DFT results

compound  space group  theory  result
InGaAlAs3  P3m1  GFN1-xTB (tight binding)  shear modulus (Hill average) 17.48 GPa; Young's modulus (Hill average) 47.83 GPa; elastic constant C11 92.26 GPa; elastic constant C12 45.73 GPa; elastic constant C13 42.60 GPa; elastic constant C33 96.84 GPa
Ti3Zn  P63/mmc  PET-OMat-S (machine-learned potential)  shear modulus (Hill average) 47.02 GPa; Young's modulus (Hill average) 122.5 GPa; elastic constant C11 161.7 GPa; elastic constant C12 67.80 GPa; elastic constant C13 76.84 GPa; elastic constant C33 162.3 GPa
Lu₃SeP₂  Immm  PET-OMat-S (machine-learned potential)  shear modulus (Hill average) 59.59 GPa; Young's modulus (Hill average) 146.7 GPa; Poisson's ratio (Hill average) 0.231; longitudinal speed of sound in a polycrystal 4.464 km/s; transverse speed of sound in a polycrystal 2.641 km/s; elastic Debye temperature 312.9 K
CsRbLiBi  P21/m  PBEsol  shear modulus (Hill average) 5.87 GPa; Young's modulus (Hill average) 15.14 GPa; highest zone-centre vibration of the computed cell 408.0 cm⁻¹; Poisson's ratio (Hill average) 0.290; longitudinal speed of sound in a polycrystal 2.143 km/s; transverse speed of sound in a polycrystal 1.166 km/s